Simulation summary

According to r2SCAN molecular dynamics, one impact of a neutral 25 eV Xe atom on Cl/Si(100) at a coverage of 10.2 atoms/nm² (starting from the clean p(2×2) buckled-dimer surface) (normal incidence, aimed 0.1 Å from the highest Si atom, on a line passing 1.85 Å from an Cl 1.0 Å above the top and 0.10 Å from an Si at the top, slab at 0 K, depths below the host's highest atom, negative above it) (remark: one trajectory, not a mean) has a total kinetic energy of the slab atoms after 531.8 fs of 6.80 eV and a total kinetic energy of the slab atoms after 573.8 fs of 7.27 eV.

At the r2SCAN molecular dynamics level, one impact of a neutral 25 eV F atom on free sheet of graphene (incident along the normal, on a line that passes 1.10 Å from C at the top and 1.11 Å from C at the top, slab at 0 K, depths below the host's highest atom, negative above it) (remark: one trajectory, not a mean) shows a total kinetic energy of the slab atoms after 145.5 fs of 11.08 eV.

At the r2SCAN molecular dynamics level, one impact of a neutral 50 eV Ar atom on clean Si0.5Ge0.5(100)-p(2×2) surface with buckled dimers (normal incidence, impact parameters 0.80 Å to top-layer Ge and 1.81 Å to Ge at depth 1.5 Å, slab at 0 K, depth measured from the topmost host atom, positive inward) (remark: one trajectory, not a mean) shows a total kinetic energy of the slab atoms after 0.8 fs of 0.00 eV, a total kinetic energy of the slab atoms after 5 fs of 0.00 eV, a total kinetic energy of the slab atoms after 9.2 fs of 0.00 eV, a total kinetic energy of the slab atoms after 13.5 fs of 0.05 eV, a total kinetic energy of the slab atoms after 18 fs of 1.47 eV and a total kinetic energy of the slab atoms after 20.2 fs of 5.96 eV.

According to r2SCAN molecular dynamics, one impact of a neutral 35 eV Ar atom on adsorbate-free monoclinic HfO2(-111) (perpendicular incidence, aimed 0.1 Å off the highest Hf atom, path 1.69 Å from O (at the top) and 0.10 Å from Hf (0.9 Å below the top), substrate at 0 K, depths from the host's highest atom, positive downward, negative above) (remark: the total energy wasn't well conserved; one trajectory, not a mean) has a total kinetic energy of the slab atoms after 560.4 fs of 5.96 eV.